Computed values

Task: estimate the HISS result for an O vacancy with added H and OH near the interface of amorphous SiO2 on monolayer MoS2 (at a depth of 1.8 Å in amorphous SiO2 from interface 1) (remark: one site in one model; a lower structure may be missing; not checked against measurements).
Answer: binding energy (positive if bound) relative to a free H atom and a free OH radical (charge 0 before and after) 8.04 eV, binding energy (positive if bound) relative to a free H atom and a free OH radical (Fermi level at mid-gap of monolayer MoS2) 8.04 eV and binding energy (positive if bound) relative to a free H atom and a free OH radical (Fermi level at the CBM of monolayer MoS2) 8.04 eV

Task: estimate the hybrid DFT (HSE06) result for an O vacancy with added H and OH near the interface of HfO2/SiO2 on Si(001) (0.1 Å into the amorphous SiO2 from interface 1, the upper (001) face of Si against SiO2) (remark: one site in one model; a lower structure may be missing; not checked against measurements).
Answer: binding energy (positive if bound) relative to a free H atom and a free OH radical (charge 0 before and after) 5.93 eV, binding energy (positive if bound) relative to a free H atom and a free OH radical (Fermi level at the VBM of Si) 5.93 eV, binding energy (positive if bound) relative to a free H atom and a free OH radical (Fermi level at mid-gap of Si) 5.93 eV and binding energy (positive if bound) relative to a free H atom and a free OH radical (Fermi level at the CBM of Si) 5.93 eV